First-principles data

Ge2Si5C (space group I-4); r²SCAN; E_f 0.09 eV per atom
tetragonal AlMnSi (space group P4/nmm); r²SCAN (remark: doubtful: it includes the strain energy of another functional's geometry); E_f -0.27 eV per atom
hexagonal Ge3HfLa (space group P63/mmc); GGA-PBEsol; E_f -0.75 eV per atom
tetragonal CaIn4N4Zn3 (space group I4mm); PET-OMAD-S (machine-learned potential) (remark: doubtful: it relaxed to a cell whose proportions differ from the given one's by over 8%); E_f 0.14 eV per atom
cubic AsCrMnRu (space group F-43m); GGA-PBEsol (remark: doubtful); E_f -0.09 eV per atom
VPd12 (space group Im-3); PET-OMAD-S (machine-learned potential); E_f -0.05 eV per atom
orthorhombic Co3Ni3PdPt (space group Fmmm); PET-OMat-S (machine-learned potential); E_f -0.01 eV per atom
Hf2TaS3Se3 (space group R3), sheet, 1 layer; r2SCAN+rVV10 (remark: doubtful: it includes the strain energy of another functional's geometry); E_f -1.39 eV per atom
Mg4Mo3WN8 (space group Imm2); DFT-LDA (remark: doubtful: it includes the strain energy of another functional's geometry); E_f -1.53 eV per atom
monoclinic CuIn2Pd8 (space group C2/m); r2SCAN+SOC (remark: doubtful: it includes the strain energy of another functional's geometry); E_f -0.33 eV per atom
rhombohedral IPSrZr (space group R3m); PET-OMat-S (machine-learned potential); E_f -1.07 eV per atom
tetragonal Ni2PtTi2 (space group P4/mbm); DFT-LDA (remark: doubtful: it includes the strain energy of another functional's geometry); E_f -0.67 eV per atom
monoclinic NbNi2Pt6 (space group C2/m); HSE (remark: doubtful: it includes the strain energy of another functional's geometry); E_f -0.37 eV per atom
tetragonal Ga4La9 (space group I4/m); r2SCAN+D3(BJ)+SOC (remark: doubtful: it includes the strain energy of another functional's geometry); E_f -0.46 eV per atom
BaCaMg2Bi4 (space group Imma); r²SCAN; E_f -0.70 eV per atom
orthorhombic Al2CuMgPd2Y3 (space group Amm2); vdW-DF-C09 (remark: doubtful: it includes the strain energy of another functional's geometry); E_f -0.68 eV per atom